Simulation summary

DFT-r2SCAN gives an O atom (neighbours Ga at 1.86 Å (which has 4 O), Ga at 1.92 Å (4 O), In at 2.12 Å (5 O); 2.67 Å from the defect) at an O vacancy holding one H (charge +1; as H on metal; the missing O was bonded to 2 In, 1 Ga and 1 Zn; nearest metals In at 2.0 Å, Zn at 2.1 Å, In at 2.4 Å, Ga at 3.0 Å and Ga at 3.3 Å) in amorphous multicomponent oxide with In, Ga and Zn cations in a mole ratio of 1:3:2 (remark: such values missed their lab check; a learned potential made the glass) a quadrupole coupling C_Q of ¹⁷O of 4.41 MHz and a field-gradient asymmetry η of 0.29. LAK on r2SCAN geometries gives an O atom (bonded to 3 In and 1 Zn at 2.09 to 2.23 Å) in amorphous In-Ga-Zn oxide (In:Ga:Zn = 3:2:1) (defect-free, quenched sample 5) (remark: such values missed their lab check; a learned potential made the glass) a quadrupole coupling C_Q of ¹⁷O of 1.88 MHz. HSE06 on r2SCAN geometries gives an O atom (bonded to 4 In; 3.49 Å from the defect) at interstitial H (charge -1; as a hydroxyl; nearest metals In at 2.8 Å, In at 2.9 Å, Ga at 2.9 Å, In at 3.0 Å and In at 3.1 Å) in non-crystalline In-Ga oxide of metal composition In:Ga = 2:1 (remark: such values missed their lab check; a learned potential made the glass; metals trap two of the electrons, and in HSE06 such forms are almost never as stable as charge +1; includes a lasting rearrangement of the glass; the sign means little, as η is near 1) a quadrupole coupling C_Q of ¹⁷O of -1.83 MHz. HSE06 on r2SCAN geometries gives an O atom (bonded to 4 In; to 3 In without the defect; 3.80 Å from the defect) at an O vacancy with one H 2.1 Å away (charge -1; as H on metal; the missing O was bonded to 3 In and 1 Zn; the metals nearest to the vacant site are In at 1.6 Å, In at 1.8 Å, Zn at 2.4 Å, In at 2.8 Å and In at 3.5 Å) in amorphous multicomponent oxide with In, Ga and Zn cations in a mole ratio of 10:1:1 (remark: such values missed their lab check; a learned potential made the glass; it may ionize in a larger cell; metals trap two of the electrons, and in HSE06 such forms are almost never as stable as charge +1) a quadrupole coupling C_Q of ¹⁷O of 2.85 MHz. LAK on r2SCAN geometries predicts that an O atom (bonded to 1 In and 2 Ga; 2.52 Å from the defect) at an O vacancy holding one H (charge -1; as H on metal; the missing O was bonded to 2 In and 1 Ga; nearest metals In at 1.9 Å, In at 1.9 Å, Ga at 1.9 Å, In at 3.3 Å and Ga at 3.5 Å) in non-crystalline In-Ga oxide of metal composition In:Ga = 1:2 (remark: such values missed their lab check; a learned potential made the glass; metals trap two of the electrons, and in HSE06 such forms are almost never as stable as charge +1) has a quadrupole coupling C_Q of ¹⁷O of 5.81 MHz. HSE06 on r2SCAN geometries predicts that an O atom (bonded to 1 In and 2 Ga; to 2 In and 1 Ga without the defect; 3.00 Å from the defect) at an O vacancy holding two H (charge 0; as two H on metals; the missing O was bonded to 1 In, 2 Ga and 1 Zn; nearest metals Ga at 2.0 Å, Ga at 2.2 Å, In at 2.3 Å, Zn at 2.8 Å and Ga at 3.4 Å) in amorphous multicomponent oxide with In, Ga and Zn cations in a mole ratio of 2:3:1 (remark: such values missed their lab check; a learned potential made the glass) has a quadrupole coupling C_Q of ¹⁷O of -3.69 MHz. HSE06 on r2SCAN geometries gives an O atom (bonded to 1 In and 3 Zn; 3.90 Å from the defect) at interstitial H (charge +1; as a hydroxyl; nearest metals In at 2.5 Å, In at 2.5 Å, In at 2.6 Å, In at 2.7 Å and In at 3.5 Å) in amorphous In-Zn oxide (In:Zn = 1:2) (remark: such values missed their lab check; a learned potential made the glass; includes a lasting rearrangement of the glass) a quadrupole coupling C_Q of ¹⁷O of 2.50 MHz. DFT-r2SCAN gives an O atom (bonded to 4 In; 3.15 Å from the defect) at interstitial H (charge -1; as a hydroxyl; nearest metals In at 2.5 Å, In at 2.5 Å, In at 2.8 Å, In at 3.0 Å and In at 3.3 Å) in amorphous In-Ga oxide (In:Ga = 3:1) (remark: such values missed their lab check; a learned potential made the glass; it may ionize in a larger cell; metals trap two of the electrons, and in HSE06 such forms are almost never as stable as charge +1; includes a lasting rearrangement of the glass) a quadrupole coupling C_Q of ¹⁷O of -2.54 MHz and a field-gradient asymmetry η of 0.82. DFT-r2SCAN predicts that an O atom (bonded to 3 Ga; 3.56 Å from the defect) at an O vacancy (charge +2; the missing O was bonded to 2 Ga and 1 Zn; nearest metals Zn at 1.9 Å, Ga at 1.9 Å, Ga at 3.0 Å, Zn at 3.3 Å and Ga at 3.5 Å) in non-crystalline Ga-Zn oxide of metal composition Ga:Zn = 2:1 (remark: such values missed their lab check; a learned potential made the glass) has a quadrupole coupling C_Q of ¹⁷O of 5.50 MHz and a field-gradient asymmetry η of 0.40. LAK on r2SCAN geometries predicts that an O atom (bonded to 3 Ga at 1.88 to 1.95 Å) in amorphous multicomponent oxide with In, Ga and Zn cations in a mole ratio of 1:2:1 (quenched structure 7, no defects) (remark: such values missed their lab check; a learned potential made the glass) has a quadrupole coupling C_Q of ¹⁷O of 5.98 MHz. LAK on r2SCAN geometries gives an O atom (bonded to 1 In and 3 Zn; to 4 Zn without the defect; 2.59 Å from the defect) at two interstitial H from a split H2 (charge 0; as one H on metal and a hydroxyl; the metals nearest to either H are Zn at 1.6 Å, Zn at 1.7 Å, Zn at 2.5 Å, Zn at 2.5 Å and In at 2.7 Å) in amorphous In-Zn oxide (In:Zn = 1:3) (remark: such values missed their lab check; a learned potential made the glass; includes a lasting rearrangement of the glass) a quadrupole coupling C_Q of ¹⁷O of 2.80 MHz. LAK on r2SCAN geometries gives an O atom (bonded to 1 Ga and 3 Zn; 3.74 Å from the defect) at interstitial H (charge -1; as a hydroxyl; nearest metals Zn at 2.4 Å, Zn at 2.4 Å, Zn at 2.5 Å, Zn at 2.8 Å and In at 2.9 Å) in amorphous multicomponent oxide with In, Ga and Zn cations in a mole ratio of 1:1:2 (remark: such values missed their lab check; a learned potential made the glass; it may ionize in a larger cell; metals trap two of the electrons, and in HSE06 such forms are almost never as stable as charge +1; includes a lasting rearrangement of the glass) a quadrupole coupling C_Q of ¹⁷O of -1.90 MHz.